Compound & Symmetry & System & Theory & Remark & Result \\
\hline
TiW2Al2 & P4/mbm & - & MACE-MPA-0 (machine-learned potential) & - & atomic volume 15.3 A^3/atom \\
GaAlS2Se & Cm & -0.5% biaxial strain in the (100) plane & HSE12 & - & atomic volume 23.0 A^3/atom \\
ScNb2B6 & P6/mmm & - & MS2 & - & DOS within ~0.2 eV of EF 0.219 states/eV per atom \\
Zn2ZrGe & P4/mmm, no. 123 & - & GGA-PBEsol & - & softest optical mode frequency at q = 0 (negative if unstable) 114.4 cm-1; phonon contribution to the basal-plane electrical resistivity at room temperature 9.825 μΩ-cm; c-axis electron-phonon resistivity at room temperature 11.30 μΩ-cm; λep 0.301; electronic mean free path ℓ at room temperature 12.70 nm \\
antiperovskite Ca3SnO & Pm-3m & - & r²SCAN & without LO-TO splitting & highest Γ-point phonon frequency 305 cm-1 \\
AlTiC2 & P4/mmm, no. 123 & - & GGA-PBEsol & - & DOS within ~0.2 eV of EF 0.518 states/eV per atom; mean Fermi speed 4.342 10⁵ m/s; GH 110.6 GPa; Hill-averaged Young's modulus 285.4 GPa; elastic stiffness coefficient c11 393.4 GPa; elastic stiffness coefficient c12 174.5 GPa \\
BaNbP2O8 & C2/m & +0.75% uniaxial strain along [100] & HSE & - & atomic volume 14.8 A^3/atom \\
Al6Ag2FeMn3 & I4mm, no. 107 & - & r²SCAN & doubtful: the cell isn't fully relaxed & DOS within ~0.4 eV of EF 0.463 states/eV per atom; degree of spin polarisation around EF -21.13 %; largest atomic spin magnetic moment 3.115 μ_B; ΔH_mix relative to Fe2AgAl3 (P4/mmm) and Mn2AgAl3 (P4/mmm) 4.996 meV atom⁻¹ \\